DFT results

adsorbate-free W(100), one impact of a neutral 25 eV He atom, incident along the normal, on a line that passes 1.45 Å from W at the top and 1.35 Å from W 1.5 Å below the top, slab at 0 K / r2SCAN molecular dynamics (remark: one trajectory, not a mean) / maximum depth d_max of He below the topmost host atom (negative above it): 5.95 angstrom / minimum over time of the distance from the projectile to the nearest W atom: 1.07 angstrom
β-silicon nitride, defect pair of magnesium incorporated on the silicon sublattice and carbon incorporated on the nitrogen sublattice (MgSi–CN), in its lowest form at each charge / HSE06 hybrid DFT (remark: not checked against measurements) / relaxation volume ΔV_rel of the 0 charge state: 9.5 Å³
trigonal Ni₂Al₃ intermetallic (P3̄m1, #164), hafnium diffusing by the vacancy mechanism, starting from Hf on Ni's site and a vacancy of Ni, whose lowest pair has Hf moved to Al's site / PBEsol on r2SCAN geometries (remark: not checked against measurements; may not be converged with the cell's size; the host rearranges differently round the pair and the lone vacancy) / vacancy–solute binding energy, positive for attraction: 1.65 eV
amorphous multicomponent oxide with In, Ga and Zn cations in a mole ratio of 2:1:1, O atom (bonded to 1 Ga and 2 Zn; 3.57 Å from the defect) at interstitial H (charge -1; as a hydroxyl; nearest metals Zn at 2.4 Å, Zn at 2.4 Å, Ga at 2.8 Å, In at 2.9 Å and Ga at 3.0 Å) / LAK on r2SCAN geometries (remark: such values missed their lab check; a learned potential made the glass; it may ionize in a larger cell; metals trap two of the electrons, and in HSE06 such forms are almost never as stable as charge +1) / ¹⁷O quadrupole coupling C_Q (eQV_zz/h): 3.72 MHz
In-site-doped In₂O₃ (Ia-3) with [Bi]/([Bi] + [In]) = 3.12% (9.5×10²⁰ cm⁻³), periodic array of neutral dopants, site beside 6 O, at the undoped r2SCAN lattice, site symmetry -3, no spin-orbit coupling / HSE06 on r2SCAN geometries (remark: not checked against measurements; another form is close in energy, and other methods may prefer it; the conduction band edge is ill-defined) / conduction band edge shift ΔE_c on doping (lowest split level): -1.577 eV / lowest-sublevel spectral weight of the split conduction band minimum (CBM): 28 % / conduction band edge shift ΔE_c on doping (second-lowest split level): 0.405 eV / CB-edge spectral weight in the 2nd-lowest split level: 71 %
orthorhombic TiSi₂ (titanium disilicide) (Fddd, #70), random substitution of silicon by antimony, 2.9 per 100 lattice sites, or 4% of the Si sites, atoms at rest, averaged over directions / LDA + Kubo-Greenwood on PBEsol geometries (remark: the extrapolation to zero broadening is over 20% unsure; may be somewhat high, as the method gives the perfect crystal a resistivity too) / ρ_res: 5.1 μΩ-cm / ratio of residual resistivity ρ_0 to defect content: 1.8 μΩ cm per % of sites
amorphous SiO2 with 2.1 OSiMe3 and 2.1 OH per nm², etch step (*O)3Si(OH) + HF(g) + HF(g) → (*O)2SiF(OH) + *OH + HF(g) (HF breaking the Si-O back bond, with a second HF as the proton's relay), at the Si that starts bonded to O at 1.60, O at 1.61, O at 1.62 and O at 1.65 Å, whose 1.60 Å bond breaks, 1.45 nm² cell / HSE06-D3(BJ)//r2SCAN+rVV10 (remark: r2SCAN+rVV10 missed its lab check on barriers; a better way to the gas may need less; a higher saddle may lie on the way; one patch of a glass that a learned potential made; one site of one small amorphous model) / ΔE_overall (maximum of later-state minus earlier-state energy, incl. desorption): 1.59 eV
surface reaction Mo(C₆H₆)₂(NH₃)(ads) → Mo(C₆H₆)₂(ads) + NH₃(ads) on Mo/N-terminated β-Mo₂N(001) / harmonic transition-state theory on rev-vdW-DF2 (remark: this method missed its lab check on barriers; an adsorbed state has a lower form, perhaps behind a barrier; the program warned about an electronic state; a lower minimum than the products' lies just after the saddle; no saddle, as the path falls straight to the products) / 300 °C reverse rate constant per site at unit coverages, log10(k/s⁻¹): 13.1
Sc/F co-doped BaZrO₃ perovskite (1 Sc replacing Zr and 1 F replacing O per 8 f.u.), lowest arrangement found, stress-free, space group Pm, pseudocubic axes a ≤ b ≤ c / PBEsol on r2SCAN+rVV10 geometries (remark: this method missed its lab check; its symmetry isn't settled) / ε_∞ along a: 4.85 / b-axis optical permittivity: 4.86 / optical-frequency dielectric constant for E ∥ c: 4.76
amorphous Ga2O3, O atom (bonded to 3 Ga at 1.87 to 1.91 Å) (the lower in coupling of 2 such), defect-free, quenched sample 7 / HSE06 on r2SCAN geometries (remark: such values missed their lab check; a learned potential made the glass) / ¹⁷O quadrupole coupling C_Q (eQV_zz/h): 6.46 MHz
hydroxylated hexagonal La₂O₃(0001) surface with 10.0 OH/nm², reaction O-H* + Ti(NMe2)4 → O-Ti(NMe2)3* + HNMe2 (first ligand exchange), 1.20 nm² cell / transition-state theory on rev-vdW-DF2//r2SCAN+rVV10 (remark: r2SCAN+rVV10 missed its lab check on barriers) / log10(k/s⁻¹) from the adsorbed state at 100 °C: 10.9 / log10(k/s⁻¹) from the adsorbed state at 200 °C: 11.4 / log10(k/s⁻¹) from the adsorbed state at 300 °C: 11.7 / log10(k/s⁻¹) from the adsorbed state at 400 °C: 12.0
surface reaction SiH₃Cl_ad → SiH₂Cl_ad + H_ad on Si-terminated TaSi₂(101̄2) in the presence of 6.5 coadsorbed I per nm², 1.53 nm² cell / optB88-vdW//rev-vdW-DF2 (remark: not checked against measurements; the surface itself rearranges; an adsorbed state may be short-lived; the search may have missed a lower arrangement of the layer) / ΔE_r (each adsorbed species calculated separately): 1.02 eV
diamond (carbon), defect pair of sulfur at a substitutional site and beryllium at a substitutional site (SC–BeC), in its lowest form at each charge / HSE06 hybrid DFT / P_min (q = -1, E_F at VBM), lowest principal value of the elastic dipole tensor P_ij (P > 0 for expansion): 21.6 eV / median eigenvalue of P_ij for q = -1 and E_F = E_v (positive = lattice expansion): 26.5 eV / maximum principal elastic dipole, charge -1, E_F − E_VBM = 0 (positive for expansion): 49.2 eV
gas-phase ion-pair formation e⁻ + Mg(OH)(Me-amd) → Mg(Me-amd)⁺ + OH⁻ + e⁻, Me-amd: N,N'-dimethylacetamidinato / PBE0-D3(BJ)//ωB97X-D3(BJ) (remark: not checked against measurements) / thermochemical threshold at 0 K: 8.95 eV
the reaction Hf(N(CH3)2)2Cp(NH)* + H* → Hf(N(CH3)2)Cp(NH)* + HN(CH3)2* on Hf/N-terminated HfN(100) / optB88-vdW//rev-vdW-DF2 (remark: the same calculation in rev-vdW-DF2 missed its lab check; the barrier may be far too high, as the path may not begin at the reactant's lowest pose) / E_a relative to separately adsorbed reactants: 2.05 eV
pristine Al(100) after an uptake of 3.1 F atoms nm⁻², recoil ejection of F from the surface, kick along the outward normal to the F atom, which has 1 F-Al bond to the surface and is outermost, 1.27 nm² cell at 0 K, one trajectory after a recoil of 8.192 eV / r2SCAN molecular dynamics / displacement of F along the outward surface normal after 6.17 fs: 0.53 angstrom / displacement of F along the outward surface normal after 13.57 fs: 1.06 angstrom / displacement of F along the outward surface normal after 21.19 fs: 1.51 angstrom / displacement of F along the outward surface normal after 32.42 fs: 2.04 angstrom / displacement of F along the outward surface normal after 45.57 fs: 2.57 angstrom / displacement of F along the outward surface normal after 57.59 fs: 3.01 angstrom